{"compound": "Ga2AlP2Sb", "space_group": "P3m1", "method": "PBE+D3(BJ)", "formation energy from the elements [eV/atom]": -0.29}